DFT results

Na₄SiSe₄ in Pnma, No. 62 by r2SCAN+rVV10 -> formation energy -1.12 eV per atom
Sc₂TaN₃ in Pnma, No. 62 by r²SCAN -> formation energy -1.89 eV per atom
CuAg2Zn5 in I4/mmm by r²SCAN -> interband ε2 (0.5 eV) 41, interband ε2 (0.75 eV) 27, interband ε2 (1 eV) 8.0, interband ε2 (1.25 eV) 13, interband ε2 (1.5 eV) 13, interband ε2 (2 eV) 15
PbTe3 in Im-3m by r2SCAN+rVV10 -> absorption of a small sphere in water (400 to 700 nm) 9.1 μm²/μm³, absorption of a small sphere in water (700 to 1350 nm) 6.8 μm²/μm³
RuIrGaAl in F-43m by r²SCAN -> colour CIELAB (L*) 66, colour CIELAB (a*) -4, colour CIELAB (b*) -5, colour CIELAB (C*) 7
Mg₂PtCu₃ in R-3m, No. 166 by r²SCAN -> absorption of a small sphere in water (400 to 700 nm) 22 μm²/μm³, absorption of a small sphere in water (700 to 1350 nm) 3.1 μm²/μm³
TlGa₂F₉ in P321, No. 150 by HSE -> theoretical least direct gap 5.44 eV, theoretical band gap with spin-orbit coupling 5.31 eV, theoretical least direct gap with spin-orbit coupling 5.41 eV
Ca₂Co in C2/m, No. 12 by r2SCAN+rVV10 -> elastic constant (C46) -3.6 GPa
Cs2FeCl4 in I4/mmm by r2SCAN+U+rVV10 -> distance to the next valence band of its spin 0.81 eV
K₂GaNpO₆ in Fm-3m, No. 225 by r²SCAN -> theoretical least direct gap 1.14 eV, theoretical band gap with spin-orbit coupling 0.81 eV
RbVOF₃ in Pbam, No. 55 by r2SCAN+U -> shear modulus 20.7 GPa, Young's modulus 52.3 GPa, Poisson ratio 0.26, density 3.59 g/cm³, hydrostatic bulk modulus 32.9 GPa, universal anisotropy index 1.2
VMnAs2 in P-3m1 by r²SCAN -> nearest neighbours (Mn–As) 2.55 Å, nearest neighbours (V–As) 2.56 Å
FrPrSe4 in P4/nbm by HSE (remark: 4f levels left out) -> theoretical least direct gap 1.88 eV, theoretical band gap with spin-orbit coupling 1.37 eV, theoretical least direct gap with spin-orbit coupling 1.85 eV
Rb(O2)F2 in P-1 by r2SCAN+rVV10 -> quadrupole coupling size (O) 8.29 MHz, highest NQR line (O) 2.34 MHz, field gradient Vzz (F) 12.1 ×10²¹ V/m², field gradient's asymmetry (F) 0.04
Sc₃CuN in Cmcm, No. 63 by r²SCAN -> states at the Fermi level 0.49 per eV per atom
CrTa₂Te₂Se₄ in Pc, No. 7 by r2SCAN+rVV10 -> elastic constant (C46) -1.7 GPa